First-principles data

Crystal & Case & Theory & Mean Bader charge of O [e] & Mean Bader charge of N [e] \\
\hline
polar orthorhombic ZrO2 (Pca2₁) with N on 3.12% of anion sites, charge-compensated by vacancies on 1.56% of O sites & (001) film at -2% biaxial strain, Zr32O61N2 cell & r²SCAN+rVV10 & -1.34 & -1.69 \\